Calculated properties

| Formula | Symmetry | Case | Theory | Remark | Result |
|---|---|---|---|---|---|
| cubic double perovskite MgSr2TeO6 | - | electrons in the conduction band | HSE06 + spin-orbit coupling | - | Seebeck coefficient at 300 K and a carrier concentration of 1e+18 cm⁻³ -370 uV/K; Seebeck coefficient at 300 K and a carrier concentration of 1e+19 cm⁻³ -183 uV/K; Seebeck coefficient at 300 K and a carrier concentration of 1e+20 cm⁻³ -54 uV/K |
| Mg3MoN4 | C2/m | electrons | HSE06 + spin-orbit coupling | - | Seebeck coefficient at 300 K and a carrier concentration of 1e+18 cm⁻³ -556 uV/K; Seebeck coefficient at 300 K and a carrier concentration of 1e+19 cm⁻³ -359 uV/K; Seebeck coefficient at 300 K and a carrier concentration of 1e+20 cm⁻³ -175 uV/K; Seebeck coefficient at 300 K and a carrier concentration of 1e+21 cm⁻³ -68 uV/K |
| rhombohedral Ga4HgAs4S | R3m | valence-band holes | r2SCAN + spin-orbit coupling | The undoped crystal's own electrons and holes change the coefficient by 10 μV/K or more up to 10¹⁸ per cm³ at 900 K, and the second set's often at heavier doping and lower temperature too. Those values hang on the gap, and on giving electrons and holes the same relaxation time. r2SCAN usually makes a gap too narrow. HSE06 gives these bands a gap of 1.01 eV | Seebeck coefficient at 300 K and a carrier concentration of 1e+18 cm⁻³ 351 uV/K; Seebeck coefficient at 300 K and a carrier concentration of 1e+19 cm⁻³ 186 uV/K; Seebeck coefficient at 300 K and a carrier concentration of 1e+20 cm⁻³ 85 uV/K; Seebeck coefficient at 300 K and a carrier concentration of 1e+21 cm⁻³ 39 uV/K |
| orthorhombic DyAsS | Pnma | electrons in the conduction band | r2SCAN + spin-orbit coupling | The undoped crystal's own electrons and holes change the coefficient by 10 μV/K or more up to 10¹⁹ per cm³ at 300 K, up to 10²⁰ at 600 K and up to 10²⁰ at 900 K, and the second set's often at heavier doping and lower temperature too. Those values hang on the gap, and on giving electrons and holes the same relaxation time. r2SCAN usually makes a gap too narrow. In the DFT code and without spin-orbit coupling, HSE06 gives these bands a gap of 0.03 eV | Seebeck coefficient at 300 K and a carrier concentration of 1e+18 cm⁻³ -127 uV/K; Seebeck coefficient at 300 K and a carrier concentration of 1e+19 cm⁻³ -239 uV/K; Seebeck coefficient at 300 K and a carrier concentration of 1e+20 cm⁻³ -110 uV/K; Seebeck coefficient at 300 K and a carrier concentration of 1e+21 cm⁻³ -20 uV/K |
| brannerite-type magnesium metavanadate | - | electrons in the conduction band | HSE06 + spin-orbit coupling | - | Seebeck coefficient at 300 K and a carrier concentration of 1e+18 cm⁻³ -757 uV/K; Seebeck coefficient at 300 K and a carrier concentration of 1e+19 cm⁻³ -559 uV/K; Seebeck coefficient at 300 K and a carrier concentration of 1e+20 cm⁻³ -361 uV/K; Seebeck coefficient at 300 K and a carrier concentration of 1e+21 cm⁻³ -172 uV/K |
| rhombohedral Ta3SbP6O24 | R3 | valence-band holes | r2SCAN + spin-orbit coupling | The holes are so heavy that they may hop rather than move in bands, which the calculation assumes | Seebeck coefficient at 300 K and a carrier concentration of 1e+18 cm⁻³ 720 uV/K; Seebeck coefficient at 300 K and a carrier concentration of 1e+19 cm⁻³ 522 uV/K; Seebeck coefficient at 300 K and a carrier concentration of 1e+20 cm⁻³ 322 uV/K; Seebeck coefficient at 300 K and a carrier concentration of 1e+21 cm⁻³ 106 uV/K |
| tetragonal ordered Mg0.5Cd0.5SiP2 | I-4 | electrons in the conduction band | r2SCAN + spin-orbit coupling | - | Seebeck coefficient at 300 K and a carrier concentration of 1e+18 cm⁻³ -378 uV/K; Seebeck coefficient at 300 K and a carrier concentration of 1e+19 cm⁻³ -190 uV/K; Seebeck coefficient at 300 K and a carrier concentration of 1e+20 cm⁻³ -63 uV/K; Seebeck coefficient at 300 K and a carrier concentration of 1e+21 cm⁻³ -32 uV/K |
| Sr2Sb2O2Se3 | C2/m | electrons | HSE06 + spin-orbit coupling | - | Seebeck coefficient at 300 K and a carrier concentration of 1e+18 cm⁻³ -471 uV/K; Seebeck coefficient at 300 K and a carrier concentration of 1e+19 cm⁻³ -281 uV/K; Seebeck coefficient at 300 K and a carrier concentration of 1e+20 cm⁻³ -126 uV/K; Seebeck coefficient at 300 K and a carrier concentration of 1e+21 cm⁻³ -35 uV/K |
| CaAl12Si4O27 | P-3 | electrons | r2SCAN + spin-orbit coupling | - | Seebeck coefficient at 300 K and a carrier concentration of 1e+18 cm⁻³ -396 uV/K; Seebeck coefficient at 300 K and a carrier concentration of 1e+19 cm⁻³ -204 uV/K; Seebeck coefficient at 300 K and a carrier concentration of 1e+20 cm⁻³ -59 uV/K |
| CuAu-ordered Ga2AsP | P-4m2 | electrons | HSE06 + spin-orbit coupling | - | Seebeck coefficient at 300 K and a carrier concentration of 1e+18 cm⁻³ -378 uV/K; Seebeck coefficient at 300 K and a carrier concentration of 1e+19 cm⁻³ -198 uV/K; Seebeck coefficient at 300 K and a carrier concentration of 1e+20 cm⁻³ -110 uV/K; Seebeck coefficient at 300 K and a carrier concentration of 1e+21 cm⁻³ -47 uV/K |
| AgBF4 | Pnma | holes | HSE06 + spin-orbit coupling | The holes are so heavy that they may hop rather than move in bands, which the calculation assumes | Seebeck coefficient at 300 K and a carrier concentration of 1e+18 cm⁻³ 831 uV/K; Seebeck coefficient at 300 K and a carrier concentration of 1e+19 cm⁻³ 633 uV/K; Seebeck coefficient at 300 K and a carrier concentration of 1e+20 cm⁻³ 435 uV/K; Seebeck coefficient at 300 K and a carrier concentration of 1e+21 cm⁻³ 236 uV/K |
| trigonal Ba3Se2S | P-3m1 | electrons in the conduction band | r2SCAN + spin-orbit coupling | - | Seebeck coefficient at 300 K and a carrier concentration of 1e+18 cm⁻³ -500 uV/K; Seebeck coefficient at 300 K and a carrier concentration of 1e+19 cm⁻³ -304 uV/K; Seebeck coefficient at 300 K and a carrier concentration of 1e+20 cm⁻³ -128 uV/K; Seebeck coefficient at 300 K and a carrier concentration of 1e+21 cm⁻³ -33 uV/K |
| monoclinic AsOF | Cc | electrons in the conduction band | HSE06 + spin-orbit coupling | - | Seebeck coefficient at 300 K and a carrier concentration of 1e+18 cm⁻³ -545 uV/K; Seebeck coefficient at 300 K and a carrier concentration of 1e+19 cm⁻³ -351 uV/K; Seebeck coefficient at 300 K and a carrier concentration of 1e+20 cm⁻³ -189 uV/K; Seebeck coefficient at 300 K and a carrier concentration of 1e+21 cm⁻³ -92 uV/K |
| rhombohedral bismuth selenide | R-3m | valence-band holes | r2SCAN + spin-orbit coupling | The undoped crystal's own electrons and holes change the coefficient by 10 μV/K or more up to 10¹⁸ per cm³ at 300 K, up to 10¹⁹ at 600 K and up to 10²⁰ at 900 K, and the second set's often at heavier doping and lower temperature too. Those values, of which some even have their sign reversed, hang on the gap, and on giving electrons and holes the same relaxation time. r2SCAN usually makes a gap too narrow. HSE06 gives these bands a gap of 0.09 eV | Seebeck coefficient at 300 K and a carrier concentration of 1e+18 cm⁻³ 110 uV/K; Seebeck coefficient at 300 K and a carrier concentration of 1e+19 cm⁻³ 189 uV/K; Seebeck coefficient at 300 K and a carrier concentration of 1e+20 cm⁻³ 146 uV/K; Seebeck coefficient at 300 K and a carrier concentration of 1e+21 cm⁻³ 47 uV/K |
| rhombohedral ordered LiTa0.75Nb0.25O3 | R3 | electrons in the conduction band | HSE06 + spin-orbit coupling | - | Seebeck coefficient at 300 K and a carrier concentration of 1e+18 cm⁻³ -704 uV/K; Seebeck coefficient at 300 K and a carrier concentration of 1e+19 cm⁻³ -506 uV/K; Seebeck coefficient at 300 K and a carrier concentration of 1e+20 cm⁻³ -311 uV/K; Seebeck coefficient at 300 K and a carrier concentration of 1e+21 cm⁻³ -132 uV/K |
| rhombohedral BaAl2O7B2 | R32 | electrons in the conduction band | HSE06 + spin-orbit coupling | - | Seebeck coefficient at 300 K and a carrier concentration of 1e+18 cm⁻³ -414 uV/K; Seebeck coefficient at 300 K and a carrier concentration of 1e+19 cm⁻³ -222 uV/K; Seebeck coefficient at 300 K and a carrier concentration of 1e+20 cm⁻³ -73 uV/K |
| rock salt zinc oxide | Fm-3m | electrons in the conduction band | HSE06 + spin-orbit coupling | - | Seebeck coefficient at 300 K and a carrier concentration of 1e+18 cm⁻³ -305 uV/K; Seebeck coefficient at 300 K and a carrier concentration of 1e+19 cm⁻³ -129 uV/K; Seebeck coefficient at 300 K and a carrier concentration of 1e+20 cm⁻³ -33 uV/K |
| Mg3(BO3)2 | Pnnm | holes | r2SCAN + spin-orbit coupling | - | Seebeck coefficient at 300 K and a carrier concentration of 1e+18 cm⁻³ 768 uV/K; Seebeck coefficient at 300 K and a carrier concentration of 1e+19 cm⁻³ 570 uV/K; Seebeck coefficient at 300 K and a carrier concentration of 1e+20 cm⁻³ 373 uV/K; Seebeck coefficient at 300 K and a carrier concentration of 1e+21 cm⁻³ 191 uV/K |
| orthorhombic ZnSiAsP | I212121 | electrons in the conduction band | r2SCAN + spin-orbit coupling | - | Seebeck coefficient at 300 K and a carrier concentration of 1e+18 cm⁻³ -446 uV/K; Seebeck coefficient at 300 K and a carrier concentration of 1e+19 cm⁻³ -254 uV/K; Seebeck coefficient at 300 K and a carrier concentration of 1e+20 cm⁻³ -107 uV/K; Seebeck coefficient at 300 K and a carrier concentration of 1e+21 cm⁻³ -31 uV/K |
| monoclinic SnCdCu2Te3S | Cm | valence-band holes | HSE06 + spin-orbit coupling | - | Seebeck coefficient at 300 K and a carrier concentration of 1e+18 cm⁻³ 410 uV/K; Seebeck coefficient at 300 K and a carrier concentration of 1e+19 cm⁻³ 228 uV/K; Seebeck coefficient at 300 K and a carrier concentration of 1e+20 cm⁻³ 104 uV/K; Seebeck coefficient at 300 K and a carrier concentration of 1e+21 cm⁻³ 39 uV/K |
| monoclinic Zr2ZnNaF11 | C2/m | valence-band holes | HSE06 + spin-orbit coupling | - | Seebeck coefficient at 300 K and a carrier concentration of 1e+18 cm⁻³ 716 uV/K; Seebeck coefficient at 300 K and a carrier concentration of 1e+19 cm⁻³ 518 uV/K; Seebeck coefficient at 300 K and a carrier concentration of 1e+20 cm⁻³ 320 uV/K; Seebeck coefficient at 300 K and a carrier concentration of 1e+21 cm⁻³ 124 uV/K |
| monoclinic TeSe2O6 | P21/c | valence-band holes | HSE06 + spin-orbit coupling | - | Seebeck coefficient at 300 K and a carrier concentration of 1e+18 cm⁻³ 520 uV/K; Seebeck coefficient at 300 K and a carrier concentration of 1e+19 cm⁻³ 324 uV/K; Seebeck coefficient at 300 K and a carrier concentration of 1e+20 cm⁻³ 149 uV/K; Seebeck coefficient at 300 K and a carrier concentration of 1e+21 cm⁻³ 32 uV/K |
| monoclinic Al2Zn2S5 | P21 | valence-band holes | HSE06 + spin-orbit coupling | - | Seebeck coefficient at 300 K and a carrier concentration of 1e+18 cm⁻³ 580 uV/K; Seebeck coefficient at 300 K and a carrier concentration of 1e+19 cm⁻³ 383 uV/K; Seebeck coefficient at 300 K and a carrier concentration of 1e+20 cm⁻³ 198 uV/K; Seebeck coefficient at 300 K and a carrier concentration of 1e+21 cm⁻³ 73 uV/K |
| tetragonal In2CuAgTe4 | I-4 | electrons in the conduction band | HSE06 + spin-orbit coupling | - | Seebeck coefficient at 300 K and a carrier concentration of 1e+18 cm⁻³ -179 uV/K; Seebeck coefficient at 300 K and a carrier concentration of 1e+19 cm⁻³ -59 uV/K; Seebeck coefficient at 300 K and a carrier concentration of 1e+20 cm⁻³ -42 uV/K |